Computed values

At the r2SCAN level, a small electron polaron in monoclinic rubidium tantalate shows an E_trap of 0.36 eV, a depth of the level below the bottom of the conduction band of 1.19 eV and a distortion energy E_dist of 0.83 eV.

At the r2SCAN with HSE06 band edges level, Al on B's site in B [Pnnm] (site 4g at 0.33 0.98 0, in the growth that favours it most) shows a formation energy ΔEf with the Fermi level at the center of the bandgap of 2.19 eV.

At the r2SCAN with HSE06 band edges level, Al substituting for Ga in gallium sesquioxide [#60] shows a spectral width of the emission at T = 300 K (e⁻ capture, initial q = +1) of 0.77 eV.

At the r2SCAN+rVV10 level, a (110)-oriented Cu2ZnSnTe3Se surface [#8] (top layer half a plane of Te, then Zn and, on the other side, top layer half a plane of Te, then Cu) shows an averaged surface energy E_surf of 0.63 J m-2 and an isotropic part of the mean tensile surface stress of 0.5 N/m.

At the r2SCAN level, a neutral vacant O site in yttrium ultraphosphate [#15] (8f (0.15, 0.45, 0.82), under oxygen-rich growth conditions) shows an energy of formation of 3.7 eV.

At the r2SCAN with HSE06 band edges level, an interstitial H atom in CdBeS2 [#33] (Δμ at the growth limit of lowest defect ΔHf) shows a formation energy ΔEf with the Fermi level at the center of the bandgap of 1.98 eV.

At the r2SCAN level, the (10-11) surface of CuAsO3 [R-3] (ending in O over As and, on the other side, ending in Cu over O) shows an averaged surface energy E_surf of 0.31 J m-2 and an isotropic part of the mean tensile surface stress of 0.4 N/m.

According to HSE06, Gd substituting for Zn in ZnSnAsP [#24] (remark: 4f levels left out) has a transition level ε(+1/0) measured from the VBM of 1.14 eV and a transition level ε(+1/0) measured down from the CBM of 0.00 eV.

At the r2SCAN level, a (110)-oriented antiperovskite manganese copper nitride surface (top layer 2 Mn, then MnCuN) shows a workfunction of 4.0 eV.

According to HSE06, C on N's site next to Ga on Al's site in wurtzite AlN [P63mc] (remark: C_N–Ga_Al(+5) may not be converged) has a transition level ε(+5/+1) measured from the VBM of 0.40 eV and a transition level ε(+5/+1) measured down from the CBM of 5.20 eV.

According to r2SCAN+rVV10, TaNi2TeSe [#62] has a layer thickness between outermost atomic planes of 5.07 Å, a layer-to-layer distance in the crystal of 8.24 Å and a closest atomic contact between neighboring layers of 3.86 Å.

At the r2SCAN+U level, a random substitutional alloy of Sr0.125Ca0.875V4O9 [#85] shows an average Ca–O nearest-neighbor distance of 2.44 Å and an average Sr–O nearest-neighbor distance of 2.54 Å.